monoclinic stannous chloride (SnCl₂) (C2/m, No. 12), +2.4% (100) biaxial strain, out-of-plane dimension fixed by rVV10 (remark: without LO-TO splitting) → top optical phonon 223 cm-1
Y2ScInN4 (I4/mmm) by DD-RSH-CAM → theoretical band gap 1.41 eV
tetragonal Al₂CTe (I4̄2d, No. 122) by optB88-vdW → hole mass (harmonic mean over directions) 0.409 m_e
monoclinic In₄AlGaN₆ (Pm, No. 6), +2% axial strain in the [100] direction by GFN1-xTB (tight binding) → lowest optical phonon at the zone centre (negative if imaginary) 61.85 cm⁻¹
trigonal K₆O₂S (P3̄1m, No. 162), at 3 GPa by PBEsol0 → theoretical band gap 3.00 eV
tetragonal ZrGe₅Ta₂C₂ (I4/mmm, No. 139) by r²SCAN+SOC → density of states within about 0.4 eV of the Fermi level 0.667 states/eV per atom
monoclinic Ta₂W₂Cu (C2/m, No. 12) by PET-MAD-S 1.6 (machine-learned potential) → volume 16.1 Å³/atom
tetragonal Na₄Be₄AsP₃ (I4mm, No. 107) by r²SCAN+D3(BJ)-ATM → mean electron mass 0.44 m_e
trigonal Ga₅AlPSb₅ (P3m1, No. 156) by PET-OMat-S (machine-learned potential) → shear modulus (Hill average) 28.26 GPa, Young's modulus (Hill average) 70.73 GPa, elastic constant C11 87.22 GPa, elastic constant C12 31.49 GPa, elastic constant C13 21.76 GPa, elastic constant C33 102.1 GPa
rhombohedral Sr₂PdAg (R3m, No. 160) by HSE → density of states within about 0.2 eV of the Fermi level 0.528 states/eV per atom, mean Fermi velocity 5.587 10⁵ m/s, shear modulus (Hill average) 8.18 GPa, Young's modulus (Hill average) 21.91 GPa, elastic constant C11 51.79 GPa, elastic constant C12 34.94 GPa
monoclinic Mg₄Ga₂AsPN₈ (Pm, No. 6) by GGA-PBEsol → bulk modulus 156 GPa
CsAgHfF6 (P312), +6.75% shear strain between [1-100] and [11-20] by PET-OMat-S (machine-learned potential) → lowest optical phonon at the zone centre (negative if imaginary) 28.57 cm⁻¹
AgHg2AlS4 (I-42m) by PET-OMat-S+D3(BJ) (machine-learned potential) → lowest optical phonon at the zone centre (negative if imaginary) 25.10 cm⁻¹
orthorhombic Ge₂Sn (Imm2, No. 44) by GGA-PBEsol → density of states within about 0.2 eV of the Fermi level 0.053 states/eV per atom
Ge3Si2 (R-3m), +1.5% biaxial strain in the (0001) plane by PET-OMAD-S (machine-learned potential) → lowest optical phonon at the zone centre (negative if imaginary) 50.22 cm⁻¹
tetragonal HfZr₂PbO₈ (I4̄2m, No. 121) by GGA-PBEsol → static permittivity 67.2